First-principles data

With rev-vdW-DF2, we obtain for a 4-atom Mg cluster on α-cristobalite SiO2(101) with 4.9 single silanols per nm² (lowest form found, unreacted with the surface) (remark: the same calculation in r2SCAN+rVV10 missed its lab check; may include a change of the surface itself) an energy to detach one atom as an isolated adatom of 0.71 eV.
With DFT-r2SCAN, we obtain for an O atom (bonded to 3 Ga; 3.34 Å from the defect) at interstitial H (charge -1; as H on metal; nearest metals Ga at 1.7 Å, Zn at 1.9 Å, Ga at 2.5 Å, Ga at 2.6 Å and Ga at 3.2 Å) in amorphous In-Ga-Zn oxide (In:Ga:Zn = 1:4:1) (remark: such values missed their lab check; a learned potential made the glass; usually not the lowest form at this charge) a quadrupole coupling C_Q of ¹⁷O of 6.60 MHz and a field-gradient asymmetry η of 0.27.
With r²SCAN+rVV10, we obtain for Si/TiC(100) (single adatom, bare surface) a distance to the nearest C atom (at its lowest site) of 1.78 Å, a height above the clean surface's outermost atom (at its lowest site) of 1.79 Å, a Bader charge (at its lowest site) of 0.80 e and a magnitude of its Hirshfeld spin moment (at its lowest site) of 0.00 μB.
With DFT-r2SCAN, we obtain for In solute in RuSi (space group Pm3̄m, No. 221) (rich limits from the elemental reference phases or the onset of spontaneous vacancy formation, neglecting secondary compound phases) (remark: this method missed its lab check; may not be converged with the cell's size; this route is in doubt) an equilibrium activation energy of diffusion by Ru vacancies, from its most stable site (Ru-rich) of 6.92 eV and an equilibrium activation energy of diffusion by Ru vacancies, from its most stable site (Si-rich) of 6.11 eV.
With HSE06 on r²SCAN geometries, we obtain for an O atom (bonded to 3 Ga; 2.55 Å from the defect) at interstitial H (charge -1; as a hydroxyl; nearest metals Ga at 2.5 Å, Ga at 2.6 Å, Ga at 2.8 Å, Ga at 3.0 Å and Ga at 3.2 Å) in amorphous indium gallium oxide with an atomic In:Ga ratio of 1:5 (remark: such values missed their lab check; a learned potential made the glass; metals trap two of the electrons, and in HSE06 such forms are almost never as stable as charge +1; includes a lasting rearrangement of the glass) a quadrupole coupling C_Q of ¹⁷O of 5.65 MHz.
With harmonic transition-state theory on optB88-vdW//rev-vdW-DF2, we obtain for the reaction Rh(C2H4)2(acac)* + H* → Rh(C2H4)2* + Hacac* on Rh(100) (Hacac: acetylacetone (enol), acac: acetylacetonate) (remark: the same calculation in rev-vdW-DF2 missed its lab check on barriers; the saddle is only one stage's, and another may be higher; DFT didn't follow the whole path) a log10 of the forward rate constant in s⁻¹ (200 °C, per site at unit coverages) of 0.5, a log10 of the forward rate constant in s⁻¹ (300 °C, per site at unit coverages) of 2.9, a log10 of the forward rate constant in s⁻¹ (400 °C, per site at unit coverages) of 4.5 and a log10 of the backward rate constant in s⁻¹ (300 °C, per site at unit coverages) of -3.3.
With r²SCAN+rVV10, we obtain for a bilayer of GaSe-type In2SeTe (Se-In-In-Te from the bottom) on GaSe-type In2SeTe (Te-In-In-Se from the bottom) sliding from AbbA BaaB to AbbA CbbC stacking (site order: bottom to top, uppercase = anion) (remark: not checked against measurements) a lattice constant (fixed at the lone layer's) of 4.154 Å, a magnitude of the electrostatic potential step across a lone GaSe-type In2SeTe layer on this lattice of 0.290 V, an interlayer binding energy (in AbbA CbbC stacking) of 15.07 meV/Å², a sliding barrier (out of AbbA CbbC stacking) of 26.72 meV per unit cell, a sliding barrier per area (out of AbbA CbbC stacking) of 1.788 meV/Å² and a sliding barrier (out of AbbA BaaB stacking) of 22.74 meV per unit cell.
With DFT-HSE06, we obtain for a Pd substitutional on Mg in MgSe₈Zn₇ (space group F4̄3m, No. 216) (alloy with ordered site occupancies) a highest stable charge of 1 e and a lowest stable charge of -1 e.
Calculations on a free-standing 0.59 nm thick (001) film of TaAs (space group I41md) (4 atomic layers, unlike faces with the top one Ta-terminated, with 8.4 H atoms/nm² adsorbed in an ordered layer on the top face, 300 K, current along the more conductive in-plane <100> axis) with DFT-r2SCAN (remark: not checked against measurements; magnetic here, unlike the bulk, perhaps spuriously; functionals differ widely on its moments) yield a ballistic conductance per width (Fermi level shifted by -0.2 eV) of 3.53 G₀/nm, a ballistic conductance per width (Fermi level shifted by -0.1 eV) of 3.08 G₀/nm, a ballistic conductance per width (Fermi level shifted by +0.1 eV) of 2.89 G₀/nm and a ballistic conductance per width (Fermi level shifted by +0.2 eV) of 3.38 G₀/nm.
Calculations on AlEt3 adsorbed on fluorinated bixbyite In2O3(111), with 3.4 bridging F per nm² (not dissociated, surface concentration 0.56E14 cm-2) with r²SCAN+rVV10 (remark: at best metastable, as a reacted form is lower in r2SCAN+rVV10) yield a deformation energy of the surface of 0.60 eV, a deformation energy of the adsorbate of 1.54 eV, an interaction energy of the deformed adsorbate and surface of -4.43 eV and a nonlocal dispersion term of the adsorption energy of -0.63 eV.
With r²SCAN-D4//ωB97X-D3(BJ), we obtain for the gas-phase dissociative ionization e⁻ + Zr(NMe2)3(OSiH3) → Zr(NMe2)3 + SiH3O⁺ (rearranged) + 2 e⁻ (remark: not checked against measurements) a thermochemical threshold energy at 0 K of 12.03 eV.
With ωB97M-V/SMD//B3LYP-D4, we obtain for Ga–N bond cleavage in GaF₂(H₂O)-NHGa(OH)₂(H₂O) (a cluster model of GaN) by HF in aqueous solution (3 additional explicit H₂O, etchant at 1 mol L⁻¹, path starting with binding of the new group at the metal center) (remark: this method missed its lab check; includes the metal's uptake of water; the metal may hold too few waters; forms with a further bridge, which can be much lower, were left out) a Gibbs energy of the reactant complex relative to the separated reactants (25 °C) of -14.1 kJ/mol, a Gibbs energy of the first transition state relative to the separated reactants (Ga-F forms and H transfer, 25 °C) of 4.6 kJ/mol, a Gibbs energy of the intermediate relative to the separated reactants (with the bond whole and a new group other than water on the metal, 25 °C) of -26.7 kJ/mol, a Gibbs energy of the second transition state relative to the separated reactants (Ga-N breaks and H transfer, 25 °C) of 30.5 kJ/mol and a Gibbs energy of the product complex relative to the separated reactants (25 °C) of -55.4 kJ/mol.
With HSE06 ΔSCF on r²SCAN geometries, we obtain for a Zn substitutional on Ga next to a B substitutional on Ga in wurtzite GaN (space group P6₃mc, No. 186) (charge -1, atom: B with 4 N at 1.59 to 1.70 Å, part of the defect) (remark: such values missed their lab check, which had only other elements) a core-level B 1s binding-energy shift (relative to B on Ga's site at charge 0) of -0.52 eV.
Calculations on a monovacancy next to a Mg substitutional in C (space group Fd3̄m, No. 227) (charge -2, spin 1, about D3d symmetry, nucleus: C with 4 C at 1.53 to 1.55 Å, 2.42 Å from the atom with the most spin, mean of 12 alike) with r²SCAN on HSE06 geometries (remark: in a test radical the isotropic part was over 25% off the all-electron value) yield an isotropic ¹³C hyperfine coupling a of 6.26 MHz and an axial ¹³C hyperfine coupling b (A∥ = a + 2b) of 1.25 MHz.
Calculations on an O atom (bonded to 3 Ga at 1.87 to 2.07 Å) in amorphous gallium zinc oxide with an atomic Ga:Zn ratio of 5:1 (quenched, defect-free, sample ID 6) with DFT-r2SCAN (remark: such values missed their lab check; a learned potential made the glass) yield a quadrupole coupling C_Q of ¹⁷O of 3.92 MHz and a field-gradient asymmetry η of 0.88.
With HSE06 on r²SCAN geometries, we obtain for Ge-site Ga impurity at the 90-degree Shockley partial dislocation in Ge (space group Fd3̄m, No. 227) (Burgers vector 1/6⟨112⟩, line along ⟨110⟩, glide plane (111), core structure: glide set, with the single-period reconstruction, one defect per 16.1 Å of line) (remark: the same calculation in r2SCAN missed its lab check in Si; an electronic state is unsure) a binding energy to the dislocation (positive if they attract, charge -1) of 0.25 eV.
With PBEsol on HSE06 geometries, we obtain for a La substitutional on Hf next to an Al substitutional on Hf in HfO₄Zr (space group Pc, No. 7) (polar orthorhombic phase, Hf and Zr in alternate (001) planes, charge -1, spin 1/2, about C1 symmetry, nucleus: Hf with 7 O at 2.08 to 2.20 Å, 3.55 Å from the atom with the most spin) (remark: this charge is never the stable one) a net spin on the atom (in its Voronoi cell) of 0.000 electrons.
With HSE06 ΔSCF on r²SCAN geometries, we obtain for a La substitutional on Zr next to a Ga substitutional on Zr in monoclinic O₂Zr (charge -2, atom: O with 1 Ga at 1.89 Å, 1 Zr at 2.06 Å and 1 La at 2.30 Å, 1.9 Å from the defect) (remark: such values missed their lab check) a core-level O 1s binding-energy shift (relative to the same site in the perfect crystal) of -0.82 eV and a core-level O 1s binding-energy shift (relative to the mean over O's sites in the perfect crystal) of -1.07 eV.
With DFT-r2SCAN, we obtain for Mg_Al at the RuAl(110)/α-quartz SiO₂(0001) coincidence interface with O-terminated SiO₂ (substituting at the most open Al lattice site, areal density one solute per 1.26 nm², 10:6 cell matching, rotation angle 0°, SiO₂ in-plane strains of 1.1% and -1%) (remark: not checked against measurements; an idealized interface, with no sites tried inside the SiO2; the partner has distorted; may not be fully relaxed; the host has moments that may be an artifact; the interface was relaxed in a higher electronic state) a segregation energy from a substitutional site in bulk RuAl (negative if bound) of -0.76 eV.
With r²SCAN+rVV10, we obtain for the reaction O-SiMe2(NMe2)* + H2O → O-SiMe2(OH)* + HNMe2 (co-reactant's ligand exchange; following O-H* + SiMe2(NMe2)2 → O-SiMe2(NMe2)* + HNMe2; the grafted Si is bonded to one O of the surface) on amorphous InGaZnO₄ surface with 6.9 OH groups per square nanometer (1.16 nm² supercell) (remark: this method missed its lab check on barriers; a higher saddle may lie on the way; one patch of a glass that a learned potential made) an activation barrier (from an intermediate) of 0.96 eV, a transition-state energy (relative to the separated reactants) of 0.11 eV and a reverse barrier (from an intermediate) of 0.17 eV.
With r²SCAN on HSE06 geometries, we obtain for a vanadium substitutional on Si in 3C-CSi (3C polytype, charge 0, spin 1/2, about D2d symmetry, nucleus: Si with 4 C at 1.88 to 1.89 Å, 3.09 Å from the atom with the most spin, mean of 4 alike) (remark: the isotropic part lacks core polarization) an isotropic ²⁹Si hyperfine coupling a of -0.45 MHz and an axial ²⁹Si hyperfine coupling b (A∥ = a + 2b) of -0.39 MHz.
With RPBE on rescaled r²SCAN geometries, we obtain for an unsupported Ø 0.63 nm nanowire with [110] axial orientation, made of Al₃Os₂ (space group I4/mmm, No. 139) (Al₆Os₄ per period, 10 atoms in total) (remark: not checked against measurements) an excess energy over the bulk crystal (0 K) of 1.172 eV/atom and an excess energy per nominal surface area (0 K) of 2.11 J/m².
With PBEsol ΔSCF on HSE06+D3(BJ) geometries, we obtain for an O atom (bonded to 3 Hf at 2.00 to 2.30 Å; 3.5 Å from the defect's centre; 6.7 Å into the amorphous HfO2 from the interface) at an O vacancy (charge +2; 6.2 Å into the amorphous HfO2 from the interface) in a stack of a-HfO₂ on monolayer WS₂ (remark: atoms' shifts narrowly missed their lab check; one small model of the interface; includes a wider rearrangement of the stack) a core-level O 1s binding-energy shift (relative to the mean line inside the amorphous HfO2 without the defect) of 0.34 eV, an initial-state part of the O 1s shift (relative to the mean line inside the amorphous HfO2 without the defect) of 0.36 eV and a final-state (screening) part of the O 1s shift (relative to the mean line inside the amorphous HfO2 without the defect) of -0.02 eV.
Calculations on the reaction CH3CH2OH* → CH3CH2O* + H* on Ir(111) precovered with 3.1 acac per nm² (1.61 nm² cell, acac: acetylacetonate) with harmonic transition-state theory on RPBE//rev-vdW-DF2 (remark: the layer has a lower arrangement that the search missed; the layer rearranges into a lower form than its reference; the search may have missed a lower arrangement of the layer; any barrier to entering the layer is left out) yield a log10 of the reaction probability per collision from the gas (300 °C, if the layer doesn't block it) of -21.0.
Calculations on the gas-phase reaction CF2C(OH)CHC(CF3)OH → CF3C(O)CHC(CF2)OH + H with RPBE//PBE0-D3(BJ) (remark: not checked against measurements) yield a reaction enthalpy at 298 K of 247.8 kJ/mol.
With DFT-r2SCAN, we obtain for Ge on Y's site in cubic Y2O3 (space group Ia-3) (on the Y site with 6 O neighbours at a mean 2.28 Å, net spin 1 μB at charge 0 and 0 μB at charge -1) (remark: one charge is never the lowest (negative U); such energies were too low in their lab check) a vertical emission energy if radiative (electron capture at charge 0) of 0.82 eV and a vertical photoionization energy (electron release from charge -1) of 3.56 eV.
Calculations on an additional Sc atom in F-doped silica glass (SiOF) with 7% F (q = 0, average of the lowest-energy sites of the cells) with DFT-r2SCAN (remark: the glass is a bond-switching model) yield a Bader charge of Sc of 1.83 e and a net spin moment of 1 μB.
With DFT-HSE06, we obtain for a Ga vacancy with added H near the interface of Al2O3 on GaN(0001) (0.8 Å into the GaN from interface 1, the Ga face, (0001), of GaN against Al2O3) (remark: one site in one model) a net spin moment (charge state +4) of 0.00 μB, a length of the H atom's shortest bond, to N (charge state +4) of 1.013 Å and an intrinsic atomic orbital (IAO) charge of the H atom (charge state +4) of 0.30 e.
Calculations on Pca2₁ HfO₂ with 6.25% Lu on cation sites, compensated by vacancies on 1.56% of O sites ((111) film biaxially strained by 0%, one Hf₃₀Lu₂O₆₃ SQS, P reversal in 32 f.u., lowest path found, path unconstrained) with HSE06 on r²SCAN+rVV10 geometries (remark: not checked against measurements) yield a switching barrier of 43.6 meV per formula unit.
Calculations on a Ga atom (bonded to 5 O at 1.90 to 2.01 Å) in amorphous indium gallium oxide with an atomic In:Ga ratio of 1:2 (quenched, defect-free, sample ID 4) with HSE06 on r²SCAN geometries (remark: such values missed their lab check; a learned potential made the glass) yield a quadrupole coupling C_Q of ⁷¹Ga of 19.4 MHz.
With r²SCAN+rVV10, we obtain for the reaction Cu* + Cl* + 2 CNCH3(g) → Cu vacancy + CuCl(CNCH3)2(g) at a top Cu atom (originally bonded to 3 Cl) on (110) CuCl surface (1.60 nm² surface cell) (remark: not checked against measurements; the whole slab distorted, so it may not be the real surface) an overall reaction energy per atom removed of -0.44 eV.
Calculations on a Ga atom (bonded to 3 O at 1.82 to 1.89 Å and 1 N at 1.91 Å; bonded to the added N; 4.1 Å into the amorphous InGaZnO4 from the interface) at an O vacancy with added N (charge -1; 2.2 Å into the amorphous InGaZnO4 from the interface) in a stack of a-SiO₂/a-InGaZnO₄ stack (model 2) with HSE06 ΔSCF (remark: atoms' shifts narrowly missed their lab check; one small model of the interface; includes a wider rearrangement of the stack) yield a core-level Ga 2p binding-energy shift (relative to the mean line inside the amorphous InGaZnO4 without the defect) of -0.55 eV.